- zirconium indium carbide Zr3InC (space group #221), neutral point defect V_{In}, cell size N_atoms = 40: r²SCAN N(E) within ~0.4 eV of E_F 0.552 states/eV per atom
- tantalum chromium gallium carbide TaCrGaC (space group #164): HSE06 N(E) within ~0.2 eV of E_F 0.293 states/eV per atom